DFT results

| compound | system | theory | remark | Fermi-referenced Rh 3d5/2 XPS binding energy calibrated to a single measured peak [eV] | Rh 3d5/2 CLS relative to the substrate component [eV] | initial-state component of the Rh 3d5/2 binding energy shift with respect to the substrate line [eV] | final-state component of the Rh 3d5/2 CLS (referenced to the substrate line) [eV] |
|---|---|---|---|---|---|---|---|
| bare Rh(111) | surface Rh atom (bonded to 9 Rh, and to Cl of the adsorbate; level with the adsorbate-free surface's top heavy atom; one of 6 alike) beside intact adsorbed TiCl4, coverage 1.01 per nm² | r2SCAN ΔSCF on r2SCAN+rVV10 geometries | its lab check passed, but had no case like this | 306.81 | -0.41 | -0.47 | 0.06 |